Ag1 Ga1 Zr1 [No. 107] by MACE-MPA-0 (machine-learned potential) (remark: without LO-TO splitting) => highest zone-center phonon frequency 171 cm⁻¹
H2 Na2 S1 [No. 15] by r²SCAN => lowest optical phonon at the zone centre (negative if imaginary) 88.04 cm⁻¹, mean electronic relative permittivity 3.335, long-wavelength refractive index (mean over directions) 1.826